Experimentally, Ca2MgSi2O7 (P-421m) has a formation enthalpy of -3864.8 kJ/mol (akermanite, 298.15 K).
Q: What does r2SCAN give for dicalcium magnesium disilicate (Ca2MgSi2O7) (P-421m)?
A: The formation energy is -3.26 eV per atom.

Q: What does r2SCAN give for As6 Bi1 K3 Se12 (P-3) (-1% [1-100] uniaxial strain) (remark: doubtful)?
A: The m_h* (harmonic average over directions) is 1.330 m_0.

Q: What does r2SCAN give for intermetallic TaW7 (Immm)?
A: The volume is 16.1 Å³/atom.

Q: What does HSEsol give for intermetallic AgCo4Ni3 (P3m1) (biaxially strained by -1.5% in the (0001) plane)?
A: The computed energy band gap is 0.00 eV.

Task: estimate the r2SCAN result for Sb4 Sc5 Te1 (I4/m).
Answer: elastic modulus C33 163.4 GPa, elastic modulus C44 31.11 GPa, Poisson's ratio ν_H in the Hill approximation 0.245, longitudinal sound speed in the polycrystalline material 4.822 km/s, polycrystalline shear wave velocity 2.804 km/s and Θ_D (elastic) 314.9 K

Q: What does r2SCAN give for titanium telluride (Ti2Te) (P63/mmc)?
A: The length of lattice vector a is 3.419 Å, the unit cell dimension c is 11.96 Å, the calculated density is 6.126 g/cc and the mean nearest-neighbour (NN) spacing is 2.783 Å.

Task: estimate the MACE-MPA-0 (machine-learned potential) result for W3Se4 (R-3).
Answer: G_Hill 16.38 GPa, isotropic Young's modulus in the Voigt–Reuss–Hill (VRH) scheme 41.07 GPa, elastic modulus C11 47.89 GPa, elastic modulus C12 11.90 GPa, elastic modulus C13 20.92 GPa and elastic modulus C33 48.25 GPa

Task: estimate the PET-OMat-S (machine-learned potential) result for intermetallic IrCu11 (C2/m).
Answer: lowest zone-centre optic mode frequency (negative when imaginary) 95.71 cm⁻¹

Q: What does r2SCAN give for lanthanum titanium silver nitride (LaTiAgN) (Cmcm)?
A: The computed energy band gap is 0.00 eV.

Q: What does PBEsol give for S1 Te4 Zn5 (Imm2)?
A: The length of lattice vector a is 4.197 Å, the unit cell dimension b is 21.01 Å, the unit cell dimension c is 5.897 Å, the calculated density is 5.553 g/cc and the mean nearest-neighbour (NN) spacing is 2.509 Å.

Task: estimate the r2SCAN+rVV10 result for InScN2 (P-3m1) (P-3m1 order with 25% unlike pairs).
Answer: relative energy vs. the P-3m1 ordering with 50% heteroatomic pairs -8.010 meV/atom

Task: estimate the PBEsol result for copper tin oxide (Cu6SnO8) (Fm-3m).
Answer: formation energy -0.85 eV per atom

Q: What does TASK give for S3 Te1 Zn4 (R3m) (P = 4 GPa)?
A: The computed energy band gap is 1.69 eV.

Task: estimate the r2SCAN result for Ti4W5 (P-3m1) (-1% biaxial strain in the (10-10) plane).
Answer: DOS within ~0.2 eV of E_F 1.149 states/eV per atom, E_strain 3.281 meV/atom and direction-averaged in-plane stress σ_ip (positive for tension) -3.221 GPa

Q: What does LDA give for FeB-type manganese monoboride ((010) biaxial strain, ε_∥ = +1.5%, ε_⊥ = 0)?
A: The DOS within ~0.2 eV of E_F is 0.715 states/eV per atom, the spin polarisation in the vicinity of the Fermi level is 37.96 % and the maximum atom-resolved spin moment is 1.826 Bohr magnetons.

Task: estimate the PBEsol result for Mn4Bi3 (C2/m).
Answer: volume 19.6 Å³/atom